Relaxed structures from a DFT study of As on O's site in Ta2O5 (C2/c)

They can include metastable forms and reference structures, such as a clean host or a free molecule. Learned potentials proposed many of the starting structures, and made any amorphous part.

A periodic cell (AsO49Ta20, charge +7), relaxed in r2SCAN with forces of up to 0.35 eV/Å left:
70
Lattice="6.4114 -7.3006 0.0282 -7.7548 -2.4335 5.341 -5.068 -7.3006 -5.3974" pbc="T T T"
O -5.553 -6.921 -4.126
Ta -0.922 -13.071 -3.989
Ta -3.709 -10.943 -3.967
Ta -3.63 -6.022 -4.043
As -6.12 -8.529 -3.554
O -1.462 -14.968 -3.541
O -1.889 -10.077 -3.353
O -4.542 -9.248 -3.075
O 1.985 -11.919 -2.886
O -7.088 -9.889 -2.806
O -0.809 -7.611 -2.53
O -0.773 -12.405 -2.35
O -3.358 -11.72 -2.047
O 3.163 -9.401 -2.02
O -3.375 -6.952 -2.047
O -6.126 -7.913 -1.718
O -6.132 -12.639 -1.46
Ta -1.572 -6.164 -1.512
O 0.171 -5.3 -1.46
Ta -1.509 -10.847 -1.353
Ta -8.03 -8.588 -1.362
Ta 1.875 -5.95 -1.38
Ta -4.38 -13.306 -1.345
Ta 2.001 -10.923 -1.32
O 0.269 -10.155 -1.34
Ta -4.289 -8.429 -1.048
O -2.46 -4.446 -0.783
O -2.454 -14.257 -0.742
O -8.887 -11.828 -0.713
O -2.543 -9.309 -0.704
O -4.995 -14.866 -0.266
O -5.03 -10.005 -0.208
O 1.778 -7.5 -0.21
O -4.95 -5.113 -0.181
O 1.419 -2.713 -0.176
O -7.777 -14.406 0.112
O -1.52 -11.825 0.214
O -7.841 -9.473 0.172
O -1.543 -6.953 0.165
O -1.365 -1.956 0.242
O -3.99 -12.52 0.607
O -10.394 -10.055 0.593
O -3.921 -2.777 0.611
O -4.036 -7.63 0.676
O 2.441 -5.193 0.661
Ta -8.565 -6.16 1.066
Ta -2.261 -3.908 1.077
Ta -8.58 -11.031 1.238
O -0.292 -9.144 1.243
O -6.794 -6.864 1.156
O -6.795 -11.712 1.311
Ta -2.071 -8.472 1.296
Ta 1.473 -8.509 1.341
O -0.402 -4.327 1.275
Ta -5.056 -10.986 1.386
Ta -5.109 -6.024 1.42
O -9.639 -7.662 1.881
O -3.169 -5.246 2.022
O -3.085 -10.104 2.064
O -5.637 -9.45 2.479
O 0.986 -6.998 2.485
O -5.688 -4.562 2.496
O -8.387 -5.374 2.829
O -2.118 -7.571 2.86
O -4.556 -2.093 3.269
O -4.667 -6.956 3.353
Ta -2.667 -11.214 3.637
Ta -2.831 -6.062 3.945
O -1.053 -10.235 3.974
Ta -5.699 -3.632 4.119

A periodic cell (AsO49Ta20, charge +6, atomic moments summing to 0.9 μB), relaxed in r2SCAN with forces of up to 0.33 eV/Å left:
70
Lattice="6.4114 -7.3006 0.0282 -7.7548 -2.4335 5.341 -5.068 -7.3006 -5.3974" pbc="T T T"
O 0.876 -14.087 -4.134
Ta -0.894 -13.075 -3.961
Ta -3.683 -10.962 -3.962
Ta -3.632 -6.01 -4.046
As -6.079 -8.549 -3.595
O -1.526 -14.929 -3.532
O -1.85 -10.102 -3.36
O -4.439 -9.326 -2.964
O 2.012 -11.887 -2.887
O -7.129 -9.931 -2.784
O -0.818 -7.608 -2.54
O -0.739 -12.405 -2.324
O -3.326 -11.743 -2.038
O 3.162 -9.402 -2.028
O -3.375 -6.941 -2.047
O -6.117 -7.903 -1.631
O -6.136 -12.62 -1.464
Ta -1.582 -6.161 -1.507
O 0.169 -5.298 -1.457
Ta -8.01 -8.589 -1.387
Ta 1.873 -5.943 -1.368
Ta -4.388 -13.301 -1.347
Ta 2.003 -10.919 -1.311
Ta -1.5 -10.841 -1.342
O 0.276 -10.139 -1.334
Ta -4.304 -8.448 -1.083
O -2.456 -14.26 -0.758
O -2.485 -4.471 -0.78
O -8.898 -11.806 -0.73
O -2.521 -9.317 -0.679
O -4.995 -14.853 -0.273
O -5.017 -10.011 -0.192
O 1.743 -7.506 -0.218
O -4.975 -5.118 -0.19
O 1.413 -2.69 -0.146
O -7.836 -14.337 0.111
O -1.503 -11.832 0.219
O -7.854 -9.472 0.158
O -1.523 -6.955 0.162
O -1.434 -2.035 0.155
O -3.985 -12.518 0.61
O -10.409 -10.052 0.599
O 2.444 -5.203 0.649
O -3.944 -2.782 0.616
O -4.009 -7.633 0.685
Ta -8.559 -6.176 1.045
Ta -2.256 -3.891 1.083
Ta -8.585 -11.027 1.232
O -6.79 -6.88 1.159
O -6.798 -11.7 1.307
O -0.299 -9.142 1.253
Ta -2.087 -8.47 1.295
Ta 1.467 -8.498 1.346
O -0.395 -4.317 1.278
Ta -5.053 -10.985 1.396
Ta -5.096 -6.05 1.399
O -9.627 -7.656 1.88
O -3.093 -10.102 2.049
O -3.177 -5.256 1.996
O -5.635 -9.451 2.494
O 0.935 -6.988 2.48
O -5.684 -4.588 2.506
O -8.377 -5.395 2.81
O -2.122 -7.571 2.87
O -4.579 -2.081 3.271
O -4.672 -6.956 3.351
Ta -2.656 -11.236 3.616
Ta -2.838 -6.05 3.929
O -1.058 -10.244 3.975
Ta -5.692 -3.63 4.106

A periodic cell (AsO49Ta20, charge +7), relaxed in r2SCAN with forces of up to 0.13 eV/Å left:
70
Lattice="6.4114 -7.3006 0.0282 -7.7548 -2.4335 5.341 -5.068 -7.3006 -5.3974" pbc="T T T"
Ta -0.745 -13.45 -4.225
O -5.332 -6.671 -4.08
Ta -3.475 -6.289 -4.104
Ta -3.559 -10.964 -4.001
O -1.748 -14.963 -3.413
O -1.685 -10.135 -3.445
O -4.208 -9.428 -2.89
O -7.007 -10.048 -2.597
O -0.845 -7.582 -2.603
O -0.599 -12.572 -2.389
O 3.135 -9.468 -2.061
O -3.342 -6.858 -2.11
O -3.163 -11.766 -2.046
Ta -1.467 -10.679 -1.56
Ta -7.936 -8.734 -1.611
O 0.401 -10.257 -1.473
O 0.291 -5.334 -1.47
O -6.114 -7.606 -1.426
Ta -1.473 -6.125 -1.448
Ta -4.262 -13.243 -1.261
O -6.006 -12.572 -1.347
Ta -4.292 -8.49 -1.311
Ta 2.02 -6.052 -1.227
Ta 2.173 -10.733 -0.98
O -2.062 -14.154 -0.777
O -8.835 -11.798 -0.78
As -6.734 -6.013 -0.817
O -2.445 -9.295 -0.708
O -2.562 -4.54 -0.682
O 3.998 -6.939 -0.645
O -5.117 -5.292 -0.445
O -4.972 -9.941 -0.218
O 1.419 -7.565 -0.188
O 1.47 -2.785 -0.236
O -4.725 -14.783 -0.14
O -1.267 -11.936 -0.04
O -7.826 -9.431 0.103
O -1.461 -2.193 0.098
O -7.822 -14.266 0.182
O -1.433 -6.993 0.158
O -10.337 -10.173 0.532
O -3.788 -12.422 0.638
O -3.936 -7.618 0.617
O 2.513 -5.224 0.677
O -4.02 -2.757 0.694
O -6.697 -6.637 0.973
Ta -8.384 -10.96 1.144
Ta -1.934 -3.71 1.181
O -6.66 -11.691 1.279
O -0.342 -9.212 1.338
Ta -2.094 -8.476 1.297
Ta -8.645 -6.069 1.335
O -0.237 -4.451 1.318
Ta -4.943 -10.849 1.415
Ta 1.36 -8.378 1.475
Ta -4.782 -6.127 1.565
O -3.108 -5.187 1.936
O -3.095 -10.067 2.011
O -9.687 -7.552 2.008
O -5.652 -4.549 2.352
O -5.615 -9.428 2.512
O 0.796 -6.936 2.56
O -8.41 -5.11 2.83
O -2.114 -7.524 2.869
O -4.654 -6.923 3.311
O -4.623 -2.085 3.319
Ta -2.716 -10.87 3.921
Ta -2.681 -6.039 4.005
Ta -5.66 -3.758 4.008
O -0.968 -10.197 4.075

A periodic cell (AsO49Ta20, charge +6, atomic moments summing to 0.9 μB), relaxed in r2SCAN with forces of up to 0.40 eV/Å left:
70
Lattice="6.4114 -7.3006 0.0282 -7.7548 -2.4335 5.341 -5.068 -7.3006 -5.3974" pbc="T T T"
Ta -0.746 -13.437 -4.237
O -5.34 -6.673 -4.057
Ta -3.48 -6.29 -4.097
Ta -3.56 -10.959 -4.012
O -1.701 -10.114 -3.451
O -1.751 -14.949 -3.406
O -4.213 -9.429 -2.91
O -7.052 -10.076 -2.594
O -0.846 -7.578 -2.607
O -0.649 -12.496 -2.471
O 3.143 -9.452 -2.053
O -3.355 -6.85 -2.1
O -3.175 -11.763 -2.045
Ta -1.466 -10.688 -1.551
Ta -7.932 -8.724 -1.592
O 0.414 -10.276 -1.462
O -6.107 -7.733 -1.461
Ta -1.465 -6.118 -1.451
O 0.298 -5.337 -1.465
O -6.007 -12.583 -1.35
Ta -4.26 -13.252 -1.254
Ta -4.286 -8.506 -1.32
Ta 2.045 -6.04 -1.247
Ta 2.192 -10.714 -0.947
As -6.714 -5.992 -0.851
O -2.166 -14.191 -0.765
O -8.834 -11.796 -0.776
O -2.435 -9.287 -0.718
O 3.988 -6.937 -0.67
O -2.527 -4.519 -0.698
O -5.021 -5.242 -0.369
O -4.948 -9.973 -0.223
O 1.432 -7.553 -0.188
O 1.47 -2.778 -0.242
O -4.78 -14.786 -0.127
O -1.313 -11.887 -0.014
O -7.819 -9.441 0.11
O -1.455 -2.185 0.111
O -7.819 -14.275 0.151
O -1.438 -6.99 0.152
O -10.334 -10.166 0.532
O -3.803 -12.439 0.648
O -3.942 -7.633 0.621
O 2.51 -5.218 0.667
O -3.999 -2.739 0.718
Ta -8.385 -10.975 1.148
O -6.695 -6.659 1.07
Ta -1.94 -3.724 1.197
O -6.659 -11.701 1.295
O -0.333 -9.209 1.328
Ta -2.091 -8.489 1.289
Ta -8.623 -6.072 1.327
O -0.234 -4.457 1.318
Ta -4.933 -10.86 1.411
Ta 1.368 -8.37 1.474
Ta -4.811 -6.128 1.532
O -3.095 -5.196 1.941
O -3.09 -10.07 2.005
O -9.685 -7.554 1.999
O -5.639 -4.543 2.358
O -5.614 -9.427 2.498
O 0.784 -6.931 2.556
O -8.426 -5.108 2.828
O -2.095 -7.531 2.854
O -4.625 -6.921 3.322
O -4.633 -2.081 3.316
Ta -2.715 -10.875 3.933
Ta -2.692 -6.041 3.975
Ta -5.649 -3.744 4.001
O -0.965 -10.196 4.077

A periodic cell (AsO49Ta20, charge +7), relaxed in r2SCAN with forces of up to 0.16 eV/Å left:
70
Lattice="6.4114 -7.3006 0.0282 -7.7548 -2.4335 5.341 -5.068 -7.3006 -5.3974" pbc="T T T"
Ta -0.769 -13.367 -4.11
Ta -3.433 -10.88 -4.095
O -5.436 -6.836 -4.006
Ta -3.722 -6.133 -3.977
O -1.819 -10.002 -3.363
O -1.669 -14.956 -3.313
O 2.2 -11.893 -2.825
O -4.265 -9.315 -2.559
O -0.907 -12.374 -2.504
O -0.732 -7.578 -2.473
O -7.055 -10.07 -2.427
O -9.544 -9.306 -2.012
O -3.232 -6.873 -1.991
O -3.501 -11.698 -1.907
O 3.17 -9.412 -1.899
Ta -1.324 -5.885 -1.8
Ta -5.385 -10.755 -1.748
Ta -1.408 -10.831 -1.486
O 0.344 -10.166 -1.383
Ta -7.651 -8.344 -1.437
O -5.974 -12.578 -1.322
Ta 2.164 -6.115 -1.253
Ta -4.142 -13.563 -1.195
Ta 2.052 -10.964 -1.236
As -3.999 -8.193 -1.154
O -5.788 -7.851 -1.238
O 0.368 -5.363 -1.235
O -2.323 -14.154 -0.681
O -8.819 -11.804 -0.686
O -2.446 -9.141 -0.686
O 3.993 -6.915 -0.618
O -2.321 -4.607 -0.611
O -5.021 -14.923 -0.204
O -4.924 -5.136 -0.174
O 1.462 -2.625 -0.201
O -4.901 -10.075 -0.063
O 1.532 -7.569 -0.122
O -7.796 -14.314 0.135
O -7.769 -9.404 0.111
O -1.45 -11.643 0.201
O -1.372 -2.101 0.286
O -3.779 -7.575 0.551
O -3.918 -12.546 0.732
O -10.322 -10.027 0.668
O 2.482 -5.158 0.678
O -3.894 -2.794 0.684
Ta -2.176 -3.695 1.096
Ta -8.47 -10.852 1.174
Ta -8.414 -5.831 1.24
O -6.736 -11.696 1.331
O -0.321 -9.111 1.27
O -6.714 -6.728 1.324
Ta -2.171 -8.713 1.361
Ta 1.484 -8.507 1.464
Ta -4.977 -6.002 1.474
Ta -4.986 -11.118 1.639
O -0.265 -4.101 1.631
O -9.421 -7.575 1.893
O -3.074 -5.16 2.032
O -3.094 -10.131 2.122
O -5.601 -9.459 2.498
O 0.866 -6.978 2.526
O -5.585 -4.49 2.487
O -2.059 -7.48 2.722
O -8.467 -5.113 2.92
O -4.565 -6.937 3.346
Ta -2.813 -6.102 3.942
Ta -2.66 -10.904 4.083
O -0.924 -10.137 4.053
Ta -5.539 -3.502 4.071

A periodic cell (AsO49Ta20, charge +6, atomic moments summing to 0.9 μB), relaxed in r2SCAN with forces of up to 0.20 eV/Å left:
70
Lattice="6.4114 -7.3006 0.0282 -7.7548 -2.4335 5.341 -5.068 -7.3006 -5.3974" pbc="T T T"
Ta -0.775 -13.352 -4.082
Ta -3.457 -10.874 -4.092
O -5.434 -6.83 -4.02
Ta -3.723 -6.133 -3.984
O -1.826 -10.005 -3.36
O -1.694 -14.957 -3.332
O 2.195 -11.884 -2.835
O -4.293 -9.381 -2.675
O -0.898 -12.365 -2.498
O -0.72 -7.567 -2.489
O -7.074 -10.078 -2.443
O -3.196 -6.831 -2.03
O -3.496 -11.693 -1.896
O 3.17 -9.416 -1.897
Ta -5.381 -10.721 -1.773
Ta -1.315 -5.878 -1.824
Ta -1.409 -10.791 -1.465
Ta -7.694 -8.339 -1.455
O 0.36 -10.169 -1.375
O -5.977 -12.565 -1.323
O -5.921 -7.774 -1.326
Ta -4.157 -13.542 -1.201
Ta 2.061 -10.976 -1.234
As -4.002 -8.154 -1.154
Ta 2.169 -6.116 -1.237
O 0.377 -5.359 -1.229
O -2.348 -14.147 -0.677
O -8.827 -11.803 -0.68
O -2.317 -9.148 -0.634
O 3.994 -6.922 -0.616
O -2.32 -4.609 -0.623
O -5.022 -14.909 -0.205
O -4.912 -5.149 -0.17
O 1.45 -2.647 -0.215
O -4.947 -10.093 -0.064
O 1.516 -7.576 -0.132
O -7.779 -9.412 0.109
O -7.802 -14.307 0.157
O -1.418 -11.669 0.191
O -1.369 -2.116 0.285
O -3.912 -12.532 0.739
O -10.334 -10.033 0.662
O -3.686 -7.489 0.67
O 2.483 -5.168 0.694
O -3.894 -2.8 0.681
Ta -2.173 -3.716 1.098
Ta -8.472 -10.854 1.156
Ta -8.401 -5.835 1.23
O -6.744 -11.704 1.348
O -0.311 -9.118 1.313
O -6.701 -6.742 1.332
Ta -2.167 -8.7 1.388
Ta 1.484 -8.512 1.462
Ta -4.955 -6.03 1.478
Ta -4.993 -11.117 1.636
O -0.284 -4.17 1.605
O -9.409 -7.568 1.87
O -3.097 -10.13 2.118
O -3.067 -5.159 2.053
O -5.592 -9.455 2.506
O 0.871 -6.971 2.525
O -5.578 -4.509 2.491
O -2.012 -7.492 2.793
O -8.471 -5.117 2.912
O -4.556 -6.937 3.369
O -4.521 -2.02 3.364
Ta -2.794 -6.112 3.952
Ta -2.675 -10.911 4.086
O -0.937 -10.154 4.054
Ta -5.549 -3.52 4.064

A periodic cell (AsO49Ta20, atomic moments summing to 0.6 μB), relaxed in r2SCAN with forces of up to 0.29 eV/Å left:
70
Lattice="6.4114 -7.3006 0.0282 -7.7548 -2.4335 5.341 -5.068 -7.3006 -5.3974" pbc="T T T"
Ta -0.773 -13.391 -4.09
O -5.379 -6.749 -3.991
Ta -3.594 -6.064 -3.997
Ta -3.677 -10.941 -3.906
O -1.805 -14.965 -3.402
O -1.774 -10.062 -3.376
O 2.228 -11.711 -3.013
O -4.253 -9.412 -2.801
O -7.306 -10.083 -2.623
O -0.816 -12.418 -2.535
O -0.721 -7.54 -2.54
O -3.193 -6.929 -2.082
O -3.281 -11.787 -1.999
O 3.203 -9.244 -2.022
Ta -7.933 -8.561 -1.486
O -6.168 -7.992 -1.513
Ta -1.472 -10.868 -1.433
Ta 2.131 -10.749 -1.435
O 0.321 -10.167 -1.403
Ta -1.406 -6.037 -1.448
Ta -4.269 -13.377 -1.302
O -6.035 -12.636 -1.333
O 0.366 -5.336 -1.292
Ta -4.309 -8.368 -1.248
Ta 2.112 -6.112 -1.161
O -2.508 -4.508 -0.766
O -2.448 -14.238 -0.709
O -8.843 -11.822 -0.703
O -2.444 -9.342 -0.694
O 3.978 -6.949 -0.619
As -5.186 -5.606 -0.632
O -4.933 -14.9 -0.237
O -4.948 -9.946 -0.199
O 1.431 -7.632 -0.166
O 1.436 -2.709 -0.103
O -1.403 -11.886 0.125
O -7.87 -9.47 0.113
O -1.466 -6.991 0.136
O -1.462 -2.186 0.133
O -7.821 -14.313 0.169
O -10.343 -10.076 0.641
O -3.996 -2.818 0.591
O -3.938 -12.469 0.654
O -3.928 -7.771 0.798
O 2.438 -5.214 0.754
Ta -8.496 -10.964 1.245
Ta -8.553 -6.06 1.221
Ta -2.193 -3.745 1.222
O -6.693 -11.607 1.35
O -0.313 -9.275 1.327
Ta -2.074 -8.507 1.286
Ta -4.916 -10.873 1.37
Ta 1.446 -8.573 1.434
O -6.83 -6.899 1.418
O -0.368 -4.358 1.355
Ta -5.044 -6.329 1.664
O -9.513 -7.634 1.94
O -3.07 -10.06 1.988
O -3.147 -5.281 2.009
O -5.585 -9.378 2.524
O 0.78 -7.018 2.51
O -5.648 -4.695 2.583
O -8.519 -5.115 2.798
O -2.05 -7.561 2.867
O -4.674 -2.12 3.318
O -4.551 -7.002 3.534
Ta -2.739 -10.912 3.978
Ta -2.728 -6.059 3.987
O -0.966 -10.207 4.057
Ta -5.635 -3.675 4.127

A periodic cell (AsO119Ta48, charge +7), relaxed in r2SCAN:
168
Lattice="-12.8228 0 -0.0563 -3.7247 7.3006 -10.7666 -3.7247 -7.3006 -10.7666" pbc="T T T"
O -17.829 -0.412 -20.959
O -7.777 0.576 -20.126
O -10.557 -0.371 -19.559
O -13.047 0.28 -18.992
O -16.074 -0.231 -18.764
O -9.421 2.022 -18.531
O -12.076 -2.096 -18.157
O -18.596 0.443 -18.232
Ta -10.323 -1.471 -17.657
Ta -16.706 1.216 -17.632
O -14.902 1.933 -17.553
O -8.508 -0.321 -17.504
Ta -13.15 1.268 -17.462
Ta -6.624 -1.262 -17.4
O -17.703 -2.043 -16.908
O -10.858 0.421 -16.913
As -9.135 1.265 -16.938
O -17.807 2.775 -16.84
O -7.532 2.013 -16.546
O -7.443 -2.644 -16.308
O -13.544 -0.234 -16.309
O -10.082 2.638 -16.187
O -16.688 0.293 -16.059
O -10.257 -2.187 -15.987
O -12.766 -2.797 -15.476
O -6.344 -0.308 -15.465
O -12.618 2.101 -15.51
O -9.085 0.659 -15.122
Ta -10.94 -3.711 -14.872
O -15.548 -1.9 -14.896
Ta -17.343 -1.23 -14.916
O -15.463 2.891 -14.854
Ta -17.168 3.64 -14.939
O -9.146 -4.367 -14.788
Ta -11.037 1.206 -14.78
Ta -7.39 -3.641 -14.721
Ta -13.779 -1.266 -14.745
Ta -13.689 3.699 -14.746
Ta -7.21 1.181 -14.501
O -5.506 2.105 -14.182
O -11.902 4.532 -14.155
O -5.531 -2.751 -14.144
O -11.877 -0.354 -14.131
O -14.389 0.289 -13.671
O -8.021 2.75 -13.662
O -14.461 5.14 -13.712
O -14.471 -4.611 -13.596
O -8.04 -2.135 -13.605
O -17.343 -0.229 -13.361
O -17.298 4.583 -13.365
O -17.362 -5.122 -13.329
O -10.94 -2.733 -13.3
O -10.817 2.176 -13.289
O -7.041 -4.471 -12.751
O -13.441 -2.074 -12.822
O -7.062 0.36 -12.798
O -13.351 2.782 -12.82
O -7.02 5.253 -12.768
Ta -11.637 -6.046 -12.174
Ta -5.18 -3.618 -12.174
O -16.244 -2.889 -12.17
Ta -11.573 -1.25 -12.183
Ta -5.049 1.279 -12.163
O -16.152 1.997 -12.174
Ta -11.574 3.705 -12.173
Ta -5.169 6.075 -12.218
O -9.862 -5.285 -12.066
O -9.819 -0.486 -12.148
Ta -14.368 1.226 -12.086
O -9.793 4.408 -12.113
Ta -14.476 6.059 -12.11
Ta -8.107 -5.935 -11.969
Ta -14.481 -3.613 -12.044
Ta -8.081 -1.276 -11.976
Ta -8.043 3.688 -12.044
O -6.205 -2.058 -11.452
O -12.594 0.334 -11.472
O -6.154 2.786 -11.485
O -12.578 5.227 -11.462
O -12.659 -4.519 -11.436
O -15.134 -0.239 -10.985
O -8.672 2.173 -10.953
O -15.085 4.571 -10.989
O -15.175 -5.071 -10.852
O -8.754 -2.74 -10.909
O -8.701 7.064 -10.947
O -11.622 -7.02 -10.606
O -5.203 -4.549 -10.556
O -11.577 -2.164 -10.586
O -5.124 0.323 -10.597
O -11.565 2.71 -10.627
O -5.166 5.14 -10.629
O -14.108 -2.732 -10.121
O -7.681 -0.341 -10.101
O -14.069 2.088 -10.124
O -7.659 4.531 -10.105
O -7.694 -5.206 -10.04
Ta -5.832 -6.154 -9.628
Ta -5.827 -1.169 -9.55
Ta -5.8 3.582 -9.571
Ta -15.007 -6.273 -9.466
Ta -12.331 -3.62 -9.512
Ta -12.236 1.194 -9.537
O -4.039 2.908 -9.459
Ta -12.175 6.016 -9.538
O -10.551 -4.395 -9.392
O -4.083 -1.941 -9.447
Ta -15.156 -1.181 -9.411
O -10.467 0.491 -9.442
Ta -8.699 1.226 -9.367
Ta -15.077 3.616 -9.401
O -10.432 5.356 -9.406
Ta -8.644 6.091 -9.402
Ta -8.809 -3.688 -9.309
O -6.819 -2.827 -8.795
O -13.288 -0.356 -8.769
O -6.851 2.099 -8.779
O -13.267 4.523 -8.806
O -13.497 -5.123 -8.744
O -9.331 -2.161 -8.203
O -2.967 0.27 -8.199
O -9.37 2.71 -8.242
O -2.953 5.173 -8.237
O -12.31 -2.707 -7.918
O -5.88 -0.298 -7.925
O -12.253 2.149 -7.948
O -5.696 4.55 -7.94
O -14.853 -2.16 -7.453
O -8.3 -4.502 -7.404
O -8.37 0.357 -7.403
O -14.779 2.797 -7.442
Ta -6.59 -3.392 -6.952
Ta -12.941 -1.139 -6.875
Ta -12.92 3.635 -6.871
O -4.716 -2.976 -6.821
Ta -6.522 1.242 -6.82
O -11.165 4.391 -6.758
Ta -9.409 -1.126 -6.651
O -11.184 -0.465 -6.743
O -4.753 1.947 -6.736
Ta -2.982 1.254 -6.63
Ta -9.433 3.589 -6.626
Ta -2.937 -3.426 -6.312
O -13.964 0.35 -6.098
O -7.55 2.777 -6.075
O -7.507 -2.043 -6.046
O -9.993 -2.717 -5.584
O -3.638 -0.256 -5.505
O -10.086 2.132 -5.543
O -12.999 -2.178 -5.298
O -12.953 2.733 -5.265
O -6.532 0.304 -5.225
O -9.05 -0.352 -4.711
O -2.639 2.127 -4.69
O -2.724 -2.764 -4.616
Ta -13.621 1.238 -4.151
Ta -7.183 -1.149 -4.074
O -11.859 0.492 -4.054
O -5.427 -1.902 -4.018
Ta -10.092 1.187 -3.934
Ta -3.724 -1.044 -3.838
O -8.236 2.072 -3.368
O -1.82 -0.321 -3.346
O -4.38 0.401 -2.812
O -7.179 -0.239 -2.492
O -9.716 0.326 -2.022
O -12.491 -0.49 -1.385
O -2.441 0.367 -0.649

A periodic cell (AsO119Ta48, charge +6, atomic moments summing to 0.9 μB), relaxed in r2SCAN with forces of up to 0.13 eV/Å left:
168
Lattice="-12.8228 0 -0.0563 -3.7247 7.3006 -10.7666 -3.7247 -7.3006 -10.7666" pbc="T T T"
O -7.767 0.598 -20.101
O -10.545 -0.379 -19.57
O -13.041 0.263 -19.012
O -16.072 -0.241 -18.781
O -12.075 -2.118 -18.177
O -18.588 0.425 -18.23
Ta -10.309 -1.467 -17.649
Ta -16.683 1.212 -17.634
O -14.877 1.902 -17.559
O -8.492 -0.474 -17.547
Ta -13.108 1.234 -17.47
Ta -6.63 -1.281 -17.417
As -9.111 1.29 -16.996
O -17.684 -2.073 -16.913
O -10.973 0.372 -16.917
O -17.765 2.78 -16.852
O -7.441 2.047 -16.473
O -7.404 -2.691 -16.316
O -13.586 -0.258 -16.317
O -10.116 2.664 -16.182
O -16.677 0.275 -16.071
O -10.247 -2.205 -15.987
O -12.756 -2.811 -15.483
O -6.34 -0.334 -15.477
O -12.626 2.079 -15.511
O -9.08 0.627 -15.034
Ta -10.936 -3.723 -14.875
O -15.546 -1.927 -14.897
Ta -17.337 -1.25 -14.934
O -15.452 2.873 -14.854
Ta -17.16 3.613 -14.926
O -9.143 -4.388 -14.798
Ta -13.777 -1.281 -14.755
Ta -11.013 1.177 -14.803
Ta -13.675 3.672 -14.762
Ta -7.384 -3.668 -14.727
Ta -7.231 1.17 -14.552
O -5.522 -2.771 -14.152
O -5.488 2.096 -14.177
O -11.897 4.518 -14.169
O -11.88 -0.371 -14.142
O -14.385 0.266 -13.671
O -8.002 2.74 -13.662
O -14.452 5.123 -13.72
O -14.463 -4.623 -13.604
O -8.03 -2.15 -13.619
O -17.33 -0.255 -13.376
O -17.284 4.579 -13.364
O -17.349 -5.132 -13.343
O -10.932 -2.748 -13.304
O -10.829 2.163 -13.309
O -7.035 -4.488 -12.761
O -13.43 -2.095 -12.822
O -7.026 0.35 -12.8
O -13.354 2.768 -12.827
O -7.012 5.248 -12.772
Ta -11.634 -6.062 -12.182
Ta -5.173 -3.622 -12.193
O -16.231 -2.902 -12.172
Ta -11.572 -1.257 -12.191
O -9.813 -0.501 -12.163
Ta -5.068 1.254 -12.189
O -16.157 1.97 -12.191
Ta -11.564 3.682 -12.186
Ta -5.161 6.067 -12.216
O -9.858 -5.302 -12.073
Ta -14.375 1.219 -12.094
Ta -8.031 3.674 -12.052
O -9.787 4.391 -12.123
Ta -14.465 6.042 -12.124
Ta -8.099 -5.949 -11.976
Ta -14.472 -3.63 -12.05
Ta -8.061 -1.259 -12.008
O -6.198 -2.069 -11.464
O -12.588 0.319 -11.483
O -6.155 2.772 -11.495
O -12.576 5.213 -11.476
O -12.647 -4.533 -11.441
O -15.125 -0.256 -10.988
O -8.673 2.16 -10.961
O -15.078 4.547 -11.002
O -8.689 7.05 -10.954
O -15.16 -5.099 -10.865
O -8.738 -2.733 -10.921
O -11.622 -7.037 -10.618
O -5.194 -4.565 -10.591
O -11.575 -2.173 -10.593
O -5.124 0.306 -10.612
O -11.561 2.694 -10.637
O -5.162 5.132 -10.628
O -14.105 6.868 -10.192
O -7.691 -5.21 -10.057
O -14.104 -2.756 -10.126
O -7.674 -0.352 -10.112
O -14.065 2.066 -10.134
O -7.653 4.514 -10.11
Ta -5.833 -6.156 -9.638
Ta -5.821 -1.182 -9.555
Ta -5.798 3.562 -9.577
Ta -14.992 -6.287 -9.463
Ta -12.315 -3.634 -9.522
O -4.076 -1.956 -9.451
O -10.463 0.472 -9.454
Ta -12.233 1.174 -9.544
O -4.032 2.889 -9.466
Ta -12.176 5.999 -9.545
O -10.539 -4.4 -9.412
Ta -15.146 -1.2 -9.417
Ta -8.694 1.207 -9.379
Ta -15.077 3.599 -9.413
O -10.427 5.343 -9.42
Ta -8.636 6.072 -9.407
Ta -8.794 -3.681 -9.329
O -13.488 -5.136 -8.75
O -6.833 -2.812 -8.805
O -13.28 -0.375 -8.777
O -6.848 2.072 -8.792
O -13.254 4.501 -8.819
O -9.368 2.692 -8.252
O -2.933 5.149 -8.258
O -9.343 -2.165 -8.216
O -2.961 0.252 -8.206
O -12.248 2.131 -7.96
O -5.744 -5.208 -7.858
O -12.294 -2.724 -7.926
O -5.869 -0.31 -7.931
O -5.741 4.502 -7.946
O -14.831 -2.167 -7.461
O -8.303 -4.503 -7.411
O -8.364 0.345 -7.412
O -14.771 2.775 -7.45
Ta -6.586 -3.406 -6.956
Ta -12.932 -1.164 -6.873
Ta -12.916 3.62 -6.876
O -4.696 -3.004 -6.817
Ta -6.516 1.231 -6.828
O -11.159 4.373 -6.77
Ta -9.402 -1.141 -6.661
O -11.178 -0.476 -6.746
O -4.744 1.929 -6.741
Ta -2.971 1.235 -6.638
Ta -9.419 3.586 -6.645
Ta -2.913 -3.427 -6.3
O -7.51 -2.038 -6.065
O -13.958 0.329 -6.107
O -7.544 2.763 -6.085
O -9.987 -2.728 -5.592
O -10.077 2.124 -5.551
O -3.63 -0.278 -5.512
O -12.988 -2.194 -5.298
O -12.942 2.708 -5.276
O -6.524 0.291 -5.233
O -9.044 -0.361 -4.715
O -2.631 2.099 -4.694
O -2.697 -2.761 -4.606
Ta -13.613 1.219 -4.158
Ta -7.181 -1.165 -4.088
O -11.851 0.473 -4.059
O -5.421 -1.913 -4.027
Ta -10.086 1.179 -3.948
Ta -3.718 -1.057 -3.841
O -8.231 2.056 -3.375
O -1.815 -0.333 -3.349
O -4.378 0.392 -2.824
O -7.175 -0.254 -2.505
O -9.712 0.313 -2.028
O -12.483 -0.503 -1.378
O -2.44 0.361 -0.67
